| Crystal | Space group | Case | Theory | Remark | Result | measured |
|---|---|---|---|---|---|---|
| Th3P4-type Zr₃N₄ | - | Mg_Zr defect, on 1 of 12 sublattice sites | HSE06 | - | calculated largest spacing between adjacent energy levels near the Fermi level 1.761 eV; calculated occupied-unoccupied gap 0.000 eV | undoped Zr3N4 (cubic Th3P4 type, I-43d): band gap = 1.6 eV (direct; spectroscopy combined with theory, soft X-ray spectroscopy) |
| LaNiGe₂ | No. 62 | (001) surface, 5.2-Å-thick slab | HSE06 | - | WF 3.68 eV | - |
| BaTiO₃ | No. 15 | (001) surface, 11.9-Å-thick slab | r2SCAN | - | E_vac − E_CBM 1.36 eV | BaTiO3 (P4mm): electron affinity = 3.82 eV |
| MgVO₃ | No. 63 | (010) surface, 15.2-Å-thick slab | HSE12s | doubtful: it includes the strain energy of another functional's geometry | surface energy σ 0.84 J m-2 | - |
| CaIrGaAl | No. 160 | (112̄0) surface, 17.1-Å-thick slab | r2SCAN+SOC | - | DOS within ~0.2 eV of E_F 0.495 states/eV per atom | - |
| InGa₂As₂Sb | No. 119 | (100) surface, 8.4-Å-thick slab | LDA | - | E_vac − E_CBM 4.15 eV | - |
| Nb8Pt | - | (110) film, about 14 Å thick, with Ti for the outermost Nb | r2SCAN | - | DOS within ~0.2 eV of E_F 1.411 states/eV per atom | - |
| Cd₃SSeTe | No. 9 | Bi_Te defect, on 1 of 6 sublattice sites | PBEsol | - | substitution energy 1.93 eV | - |